DFT results

r2SCAN+D3(BJ) predicts that Ta6GeSe11 (space group P3) (far pair) has a closest separation of the Ge atom pair of 4.906 Å.
r²SCAN gives Al$_{9}$As$_{2}$GeIn$_{2}$Sb$_{10}$ (space group Pm) (near configuration) a closest separation of the Ge atom pair of 4.378 Å.